Computed values

Zr₅Al (No. 65) by linear response in r²SCAN => electron-phonon coupling λ in r2SCAN 1.01
A15 Ta₃Sb by linear response in r²SCAN => electron-phonon coupling λ in r2SCAN 0.37
ThRhGa (P-62m) by linear response in r²SCAN => electron-phonon coupling λ in r2SCAN 0.46
Zr6AgIn (Pm-3) by linear response in r²SCAN => electron-phonon coupling λ in r2SCAN 0.50
Ta₂Co (No. 140) by linear response in r²SCAN => electron-phonon coupling λ in r2SCAN 0.54
VB3 (C2/m) by linear response in r²SCAN => electron-phonon coupling λ in r2SCAN 0.21
ThRhSn (No. 189) by linear response in r²SCAN => electron-phonon coupling λ in r2SCAN 0.20
NiPdSi₂ (No. 26) by linear response in r²SCAN => electron-phonon coupling λ in r2SCAN 0.31
LaCuSbO (No. 129) by linear response in r²SCAN => electron-phonon coupling λ in r2SCAN 0.56
Pd₄AuB (No. 12) by linear response in r²SCAN => electron-phonon coupling λ in r2SCAN 0.13
Sc5Ni2 (C2/c) by linear response in r²SCAN => electron-phonon coupling λ in r2SCAN 0.69
LaScZn₄ (No. 191) by linear response in r²SCAN => electron-phonon coupling λ in r2SCAN 0.52
ordered Ba₀.₅Ca₀.₅Cd₂ (No. 191) by linear response in r²SCAN => electron-phonon coupling λ in r2SCAN 0.63
LaPt3Si (P4mm) by linear response in r²SCAN => electron-phonon coupling λ in r2SCAN 0.57
Pt₇CdSb₂ (No. 139) by linear response in r²SCAN => electron-phonon coupling λ in r2SCAN 0.29
Ti₂ZnB₂ (No. 65) by linear response in r²SCAN => electron-phonon coupling λ in r2SCAN 0.21
Ta₃Mo (No. 71) by linear response in r²SCAN => electron-phonon coupling λ in r2SCAN 0.56
Ba4Ag3Zn (Pmm2) by linear response in r²SCAN => electron-phonon coupling λ in r2SCAN 0.41
Mg₃Pt₅ (No. 65) by linear response in r²SCAN => electron-phonon coupling λ in r2SCAN 0.28
ScPt₂Si (No. 62) by linear response in r²SCAN => electron-phonon coupling λ in r2SCAN 0.352
NdCu₂Ge₂ (No. 139) by linear response in r²SCAN => electron-phonon coupling λ in r2SCAN 0.29
LaRuSi (P4/nmm) by linear response in r²SCAN => electron-phonon coupling λ in r2SCAN 0.51
SrPd₂Ge₂ (No. 139) by linear response in r²SCAN => electron-phonon coupling λ in r2SCAN 0.77
CuIn₂Se₄ (No. 227) by linear response in r²SCAN => electron-phonon coupling λ in r2SCAN 0.17